First-principles data

We ran r2SCAN+SOC on a neutral Al-site vacancy (next to 2 N) in Al₄As₃Ga₄N₅ (Cm) (32-atom cell, from the pure elements) and found that its formation energy is 2.75 eV.
We ran DFT (PBEsol) on intermetallic ScPdAuAg (I4̄m2) and found that its elastic constant C13 is 118.1 GPa, its elastic constant C33 is 213.2 GPa, its elastic constant C44 is 74.74 GPa, its Poisson's ratio (Hill average) is 0.327, its longitudinal speed of sound in a polycrystal is 4.391 km/s and its transverse speed of sound in a polycrystal is 2.228 km/s.
We ran HSE06 hybrid DFT on strontium silver zirconium selenide (Sr₂Ag₂ZrSe₅) (C2/m) and found that its theoretical band gap is 0.94 eV.
We ran HSE06 hybrid DFT on a (10-10) film of BaGa5 (about 8 Å thick) and found that its work function is 4.03 eV.
When a (112̄0)-oriented surface of titanium vanadium carbide (Ti₂VC) (P6₃/mmc) (4.4 Å film) is calculated with AM05, the density of states within about 0.2 eV of the Fermi level is 0.863 states/eV per atom.
We ran r2SCAN meta-GGA on a P atom occupying a N lattice site in alpha-N₂SZr₂ (1 in 12) and found that its substitution energy is 4.05 eV.
We ran r2SCAN-L on a neutral Ga-site vacancy (site 1 of 4) in Al₄AsGa₄P₇ (R3m) (48-atom cell, from the pure elements) (remark: doubtful: it includes the strain energy of another functional's geometry) and found that its formation energy is 4.50 eV.
When titanium monosulfide (TiS) (P6̄m2) is calculated with r2SCAN meta-GGA, the density of states within about 0.4 eV of the Fermi level is 0.271 states/eV per atom.
We ran DFT (PBEsol) on a neutral Pt-site vacancy (site 1 of 5) in intermetallic Mg₃Pt₁₂Bi (P4/mmm) (32-atom cell) and found that its density of states within about 0.4 eV of the Fermi level is 0.696 states/eV per atom.
We ran PET-MAD-S 1.6+D3(BJ) (machine-learned potential) on BrPoSb (P3m1) (remark: without LO-TO splitting) and found that its highest zone-center phonon is 169 cm⁻¹.
We ran HSE06 hybrid DFT on a (112̄0)-oriented GePb₄Te₅ surface (R3̄m) (6.7 Å film) and found that its ionization energy is 4.52 eV.
We ran MS-PBEl on intermetallic La₂AuAl₇ (P4mm) and found that its density of states within about 0.4 eV of the Fermi level is 0.373 states/eV per atom.
We ran PBEsol+DMFT on C substituting for O in LaNiO2 (P4/mmm) (1 in 16) and found that its largest lasting moment of a d shell in the paramagnet is 0.823 μB and its largest instantaneous moment of a d shell is 1.103 μB.
We ran r2SCAN+D3(BJ) on Sr4Pd3AuZn4 (Pm) and found that its formation energy is -0.57 eV per atom.
When a neutral Sn-site vacancy in intermetallic Ti₆PdSn (Pm3̄) (32-atom cell) is calculated with OFR2, the density of states within about 0.4 eV of the Fermi level is 1.299 states/eV per atom.
When a neutral Br-site vacancy (site 1 of 2) in potassium sodium strontium bromide (KNaSr₂Br₆) (R3) (30-atom cell) is calculated with DFT (PBEsol), the net spin moment of the cell is 1 μB and the largest spin moment on one atom is 0.053 μB.
When a 2D form of Ga₆SeTe₅ (Cm) (2 layers) is calculated with r2SCAN+D4 (remark: doubtful), the ionization energy is 5.11 eV.
When an Al atom occupying a Ge lattice site (6-fold site) in vanadium germanide (V₁₀Ge₇) (P3̄1m) (7.14% Al) is calculated with r2SCAN meta-GGA, the lattice constant a is 7.349 Å, the lattice constant c is 5.023 Å, the mean distance from the doped site to its 6 nearest neighbours is 2.414 Å and the change in volume per atom is -0.051 %.
We ran r2SCAN meta-GGA on a Se atom occupying a S lattice site (next to 1 Cu and 2 Pt) in lisiguangite (BiCuPtS₃) (1 in 24) and found that its theoretical widest gap near the Fermi level is 0.676 eV and its theoretical gap between filled and empty levels is 0.676 eV.
When neutral Se on the S site (site 3 of 5) in Pb₇S₅SeTe (Cm) (42-atom cell) is calculated with HISS, the theoretical widest gap near the Fermi level is 0.969 eV and the theoretical gap between filled and empty levels is 0.969 eV.
When Y3Ir2AgIn3 (P-62m) is calculated with DFT (PBEsol), the formation energy is -0.65 eV per atom.
When a neutral Ge vacancy (site 1 of 5) in Ge5Si (P2/m) (72-atom cell, Si-rich) is calculated with HSE06 hybrid DFT (remark: doubtful: it includes the strain energy of another functional's geometry), the formation energy is 3.46 eV.
When HfTi4C5 (R-3m) is calculated with r2SCAN meta-GGA, the lattice constant a is 3.112 Å and the lattice constant c is 37.99 Å.
We ran DFT-LDA on molybdenum cobalt silicide (MoCo₃Si₅) (P3m1) (remark: doubtful: it includes the strain energy of another functional's geometry) and found that its formation energy is -0.53 eV per atom.
We ran HSE12 on intermetallic Y₄Ag₂InGa (R3̄m) and found that its density of states within about 0.2 eV of the Fermi level is 0.430 states/eV per atom.
We ran mTASK on boron monoselenide (BSe) (R3̄m) and found that its median energy of the optical transitions is 7.536 eV.
We ran HSE06 hybrid DFT on a (010)-oriented surface of zinc vanadium oxide (ZnVO₃) (Cmcm) (10.2 Å film) and found that its surface energy is 0.72 J/m².
When the (10-10) surface of PtAg5 (P-62m) (4.3 Å film) is calculated with r2SCAN meta-GGA, the density of states within about 0.2 eV of the Fermi level is 0.324 states/eV per atom.
We ran PBEsol+DMFT on manganese copper telluride (MnCu₃Te₄) (P4̄3m) and found that its largest lasting moment of a d shell in the paramagnet is 3.511 μB and its largest instantaneous moment of a d shell is 3.698 μB.
We ran r2SCAN meta-GGA on an In atom occupying a Cd lattice site (next to 1 S, 2 Se and 1 Te) in Cd₆SSe₄Te (P1) (1 in 18) and found that its theoretical widest gap near the Fermi level is 0.929 eV and its theoretical gap between filled and empty levels is 0.000 eV.
When a Bi atom occupying a Sn lattice site in At₂Cl₂Cs₂Sn (I4/mmm) (1 in 5) is calculated with DFT (PBEsol) (remark: doubtful), the substitution energy is 1.28 eV.
We ran r2SCAN+rVV10 on neutral N on the Cr site in chromium rhodium nitride (Cr₂RhN) (P6̄m2) (36-atom cell, from the pure elements) and found that its formation energy is 3.16 eV.